ordered Zr0.75Ti0.25O2 (space group I-42m, #121) by DFT (PBEsol) (remark: doubtful: it includes the strain energy of another functional's geometry) → energy of mixing from ZrO2 and TiO2 in the P42/nmc structure -25.76 meV/atom